crystal & space group & method & remark & lowest optical phonon frequency at Γ (imaginary shown as negative) [cm⁻¹] \\
\hline
MnPt$_{7}$ & Fm$\bar{3}$m, cubic & DFT-r2SCAN & not the ground state & 84.58 \\
ScNi$_{2}$Pb & Fm$\bar{3}$m, cubic & DFT-PBEsol & - & 93.28 \\